formula & case & theory & remark & result \\
\hline
amorphous HfO2 with 6.7 OH per nm² & reaction tBuCOOH → O2CtBu* + H* (by O-H scission; tBuCOOH = pivalic acid), 1.19 nm² cell & r²SCAN+rVV10 & an unconfirmed saddle; one patch of a glass that a learned potential made; other bonds change too & H-O distance at the transition state (a bond that the reaction forms) 1.33 Å; O-Hf distance at the transition state (a bond that the reaction forms) 3.81 Å; O-H distance at the transition state (a bond that the reaction breaks) 1.12 Å; lower bound on the transition state's imaginary frequency 73 cm-1 \\
amorphous Al2O3 with 7.2 OH per nm² & reaction OH* + BuCCH → C6H9* + H2O (BuCCH = 1-hexyne), 1.11 nm² cell & r²SCAN+rVV10 & one patch of a glass that a learned potential made; the slab has a lower form & H-O distance at the transition state (a bond that the reaction forms) 1.12 Å; Al-C distance at the transition state (a bond that the reaction forms) 2.65 Å; C-H distance at the transition state (a bond that the reaction breaks) 1.47 Å; lower bound on the transition state's imaginary frequency 184 cm-1 \\